First-principles data

Q: What does HSE06 give for Ni on Sc's site in ScAl7N8 [Cm] (an ordered alloy) (remark: this method missed its lab check on levels)?
A: The no-phonon line energy for electron trapping by the defect in charge state 0 is 2.91 eV, the lattice relaxation energy for electron capture by the 0 charge state is 0.69 eV, the mean energy of the phonons coupled to electron capture by a center of charge 0 is 90 meV, the lower bound on the HR factor for electron capture at charge 0 is 7.6, the classical barrier for nonradiative electron capture in the 0 charge state is 1.79 eV and the emission peak energy for radiative electron capture in charge state 0 is 2.22 eV.

Q: What does rev-vdW-DF2//r2SCAN+rVV10 give for the reaction Cl* + H* → HCl(g) (recombinative desorption) at the two atoms of one dimer (Ge-Cl and Ge-H) on otherwise H-covered Si(001)-2×1, with its top three layers of Ge (in-plane supercell area 2.36 nm²) (remark: r2SCAN+rVV10 missed its lab check on barriers)?
A: The forward activation energy is 1.51 eV, the E_b,rev referenced to the adsorbed products is 0.07 eV and the energetic span of the reaction path, desorption included (largest rise from any state to a later one) is 1.70 eV.

Q: What does DD-PBE0 give for N on O's site in amorphous Ga-Zn oxide (Ga:Zn = 5:1) (at an O site originally bonded to Ga at 1.83 Å, Ga at 1.84 Å, Ga at 1.92 Å) (remark: a learned potential made the glass; not checked against measurements, and a related check on crystals missed; one site in one model)?
A: The energy of the oxygen vacancy filling reaction with half a molecule of N2 (defect charge 0 unfilled and -1 filled, Fermi level at the conduction band minimum, negative if favoured) is -1.29 eV and the energy of the oxygen vacancy filling reaction with half a molecule of N2 (defect charge +2 unfilled and -1 filled, Fermi level at the conduction band minimum, negative if favoured) is -4.93 eV.

Task: estimate the r2SCAN + harmonic transition-state theory result for H_i migration in IrO2 [P42/mnm] (∥ (001) plane, direction of lowest diffusivity, no quantum tunneling) (remark: not checked against measurements).
Answer: log10 of the diffusion coefficient in m²/s at 100 °C -29.3, log10 of the diffusion coefficient in m²/s at 400 °C -18.9, log10 of the diffusion coefficient in m²/s at 800 °C -14.1, Arrhenius activation energy E_a of diffusion at 400 °C 1.73 eV and log₁₀ of the diffusivity prefactor in m²/s at 400 °C -6.0

Task: estimate the ωB97M-V//ωB97X-D3(BJ) result for the gas-phase dissociative ionization e⁻ + InMe2(OH2) → InMe2 + H2O⁺ + 2 e⁻ (remark: not checked against measurements).
Answer: thermodynamic threshold (T = 0 K) 12.78 eV

Task: estimate the harmonic transition-state theory on RPBE//rev-vdW-DF2 result for CHC(ads) → CH(ads) + C(ads) on Ru(0001).
Answer: log10 of the forward rate constant in s⁻¹ at 200 °C 2.0, log10 of the forward rate constant in s⁻¹ at 300 °C 3.9, log10 of the forward rate constant in s⁻¹ at 400 °C 5.2 and log10 k_b (s⁻¹ per site, unit coverages) at 300 °C 1.5

Task: estimate the LDA on PBEsol geometries result for H randomly substituted for N in HfN [Fm-3m] (12.0 defects per 100 lattice sites, i.e. 24% of the N sublattice).
Answer: density of states at the Fermi level 0.30 states/(eV atom)

Task: estimate the r2SCAN-D4//ωB97X-D3(BJ) result for MoF5 + CH3 → MoF4 + CH3F (abstraction, gas phase) (remark: the same calculation in ωB97M-V missed its lab check on transition metals' reaction enthalpies).
Answer: ΔH_rxn at 298 K -17.5 kJ/mol